We ran DFT-LDA on C36H30S6 in P-1, #2 (remark: doubtful: it includes the strain energy of another functional's geometry) and found that its energy of formation is 0.03 eV/atom. We ran DFT (PBEsol) on Ca3 Pb10 Sr3 in C2, #5 and found that its energy of formation is -0.46 eV/atom.